Computed values

monoclinic zirconium(IV) oxide (space group P21/c), N_i, charge -2, spin 1/2, about C1 symmetry, nucleus: Zr with 7 O at 2.08 to 2.40 Å and 1 N at 2.12 Å, 2.12 Å from the atom with the most spin
functional: r²SCAN on HSE06 geometries
remark: this charge is never the stable one
⁹¹Zr quadrupole coupling constant CQ: 30.4 MHz
N↑ − N↓ in the atom's Voronoi cell: -0.018 electrons